Calculated properties

MoTeS/Bi₂Te₂S van der Waals heterostructure
functional: r²SCAN+rVV10 with HSE06 band edges
conduction band discontinuity ΔE_c (positive if higher in MoTeS): 0.208 eV

MoTe₂/SnS₂ van der Waals heterostructure
functional: r²SCAN+rVV10 with HSE06 band edges
remark: unreliable, as it has next to no gap
conduction band discontinuity ΔE_c (positive if higher in MoTe₂): 1.16 eV

phosphorene on ZrNCl
functional: r²SCAN+rVV10 with HSE06 band edges
conduction band discontinuity ΔE_c (positive if higher in phosphorene): 0.685 eV

Mo₀.₅W₀.₅Te₂/MoSeTe van der Waals heterostructure
functional: r²SCAN+rVV10 with HSE06 band edges
conduction band discontinuity ΔE_c (positive if higher in Mo₀.₅W₀.₅Te₂): -0.206 eV

MgI₂/Mo₀.₅W₀.₅Te₂ van der Waals heterostructure
functional: r²SCAN+rVV10 with HSE06 band edges
conduction band discontinuity ΔE_c (positive if higher in MgI₂): 1.08 eV

Mo₀.₂₅W₀.₇₅S₂/PtSeTe van der Waals heterostructure
functional: r²SCAN+rVV10 with HSE06 band edges
conduction band discontinuity ΔE_c (positive if higher in Mo₀.₂₅W₀.₇₅S₂): -0.148 eV

BN/PtTeSe van der Waals heterostructure
functional: r²SCAN+rVV10 with HSE06 band edges
conduction band discontinuity ΔE_c (positive if higher in BN): 3.43 eV

CdCl₂/Mo₀.₅W₀.₅Te₂ van der Waals heterostructure
functional: r²SCAN+rVV10 with HSE06 band edges
conduction band discontinuity ΔE_c (positive if higher in CdCl₂): 0.0756 eV

CH/ZrSe₂ van der Waals heterostructure
functional: r²SCAN+rVV10 with HSE06 band edges
remark: unreliable, as it has next to no gap
conduction band discontinuity ΔE_c (positive if higher in CH): 3.52 eV

SnO/arsenene van der Waals heterostructure
functional: r²SCAN+rVV10 with HSE06 band edges
conduction band discontinuity ΔE_c (positive if higher in SnO): 1.34 eV

BN/PdSe₂ van der Waals heterostructure
functional: r²SCAN+rVV10 with HSE06 band edges
conduction band discontinuity ΔE_c (positive if higher in BN): 2.62 eV

phosphorene/PbI₂ van der Waals heterostructure
functional: r²SCAN+rVV10 with HSE06 band edges
conduction band discontinuity ΔE_c (positive if higher in phosphorene): 0.417 eV